Simulation summary

Compound  System  Theory  Remark  Atoms-in-molecules (AIM) charge on Hf in the ground state [e]  Atoms-in-molecules (AIM) charge on Hf with the core vacancy present and its charge counted [e]
amorphous HfO$_2$ with 6.7 OH groups/nm²  surface Hf atom (bonded to 6 O, and to N of the adsorbate; 3.2 Å below the adsorbate-free surface's top heavy atom) beside intact adsorbed imidazole, coverage 0.84 per nm²  r²SCAN on r²SCAN+rVV10 geometries  one small patch, and a learned potential made the glass  2.63  2.77